DFT results

Calculations on the (100) surface of Bi(HSeO3)(SeO3) (Cmc21) (ending in 2 O over BiHSe2O2, from the bulk band edges) with r2SCAN+rVV10 yield an ionisation energy of 6.30 eV.
With HSE, we obtain for the SbOF3(001) surface (P-1, triclinic) (terminated by F over F, from the bulk band edges) an ionisation energy of 11.23 eV.
With HSE, we obtain for the K2CdPb(001) surface (Cmcm, orthorhombic) (terminated by Cd over K2Pb, from the bulk band edges) an ionisation energy of 3.23 eV.
With r²SCAN, we obtain for the (021) surface of KVP2S7 (C2) (ending in S over S and V, from the bulk band edges) an ionisation energy of 5.86 eV.
Calculations on the (110) surface of Fe2CrSi (Fm-3m) (ending in Fe2CrSi over Fe2CrSi, from the bulk band edges) with r²SCAN yield an ionisation energy of 4.89 eV.
With HSE, we obtain for the YVO2(SeO3)2(110) surface (Aem2, orthorhombic) (terminated by O over O and O, from the bulk band edges) an ionisation energy of 7.83 eV.
With r2SCAN+rVV10, we obtain for the W3Se4S2(0001) surface (P-6m2, hexagonal) (terminated by Se over W, Se and S, from the bulk band edges) an ionisation energy of 5.16 eV.
Calculations on the Cd4Te3S(010) surface (Pmn2_1, orthorhombic) (terminated by Cd over Te, from the bulk band edges) with r2SCAN+rVV10 yield an ionisation energy of 5.67 eV.
With HSE, we obtain for the Sr4Hf3SnO12(100) surface (P-1, triclinic) (terminated by 2 O over O and Sr2Hf2, from the bulk band edges) an ionisation energy of 7.12 eV.
Calculations on the (101) surface of RhSi3P3 (P21) (ending in Si over 2 P, from the bulk band edges) with HSE yield an ionisation energy of 5.69 eV.
Calculations on the (110) surface of CdGeN2 (I-42d) (ending in N over CdGe, from the bulk band edges) with r²SCAN yield an ionisation energy of 5.95 eV.
With HSE, we obtain for the (101) surface of MgHg3Se4 (I-42m) (ending in half a plane of Hg over Se and Hg, from the bulk band edges) an ionisation energy of 6.45 eV.
With HSE, we obtain for the (010) surface of lutetium orthothiophosphate (LuPS4) (P2_1/c, monoclinic) (terminated by a half layer of S over a half layer of S, Lu, PS, 2 S, PS, Lu, 2 S, 2 S and Lu, from the bulk band edges) an ionisation energy of 7.24 eV.
Calculations on the NiMn4O8(100) surface (C2/m, monoclinic) (terminated by 2 O over Mn, from the bulk band edges) with r2SCAN+U yield an ionisation energy of 6.53 eV.
With r²SCAN, we obtain for the (100) surface of CaTe2O5 (P21/c) (ending in O over Te, from the bulk band edges) an ionisation energy of 7.04 eV.
Calculations on the Sr2Cu3O4Cl2(112) surface (I4/mmm, tetragonal) (terminated by Sr over CuO2Cl2, from the bulk band edges) with r²SCAN yield an ionisation energy of 3.39 eV.
With r2SCAN+rVV10, we obtain for the BiSiSe3(0001) surface (R-3, rhombohedral) (terminated by 3 Se over Si, from the bulk band edges) an ionisation energy of 5.41 eV.
Calculations on the I-copper tungsten sulfide(001) surface (terminated by 2 S over Cu2W, from the bulk band edges) with HSE yield an ionisation energy of 6.31 eV.
With r²SCAN, we obtain for the BeCdSi2P4(001) surface (I-4, tetragonal) (terminated by a half layer of P over CdSi, from the bulk band edges) an ionisation energy of 5.84 eV.
Calculations on the CsTl(011) surface (Fddd, orthorhombic) (terminated by Cs over Cs and Cs, from the bulk band edges) with r²SCAN yield an ionisation energy of 1.82 eV.
With HSE, we obtain for the Cu2MgSiTeSe3(001) surface (Cm, monoclinic) (terminated by a half layer of Cu over TeSe, from the bulk band edges) an ionisation energy of 5.21 eV.
Calculations on the NaGdSe2(0001) surface (R-3m, rhombohedral) (terminated by a half layer of Na over Se, from the bulk band edges) with HSE yield an ionisation energy of 3.76 eV.
With r²SCAN, we obtain for the BaNd2CoS5(102) surface (I4/mcm, tetragonal) (terminated by Nd over S, from the bulk band edges) (remark: 4f levels left out) an ionisation energy of 4.90 eV.
With HSE, we obtain for the (10-14) surface of RbGdS2 (R-3m) (ending in S over RbGd, from the bulk band edges) an ionisation energy of 5.21 eV.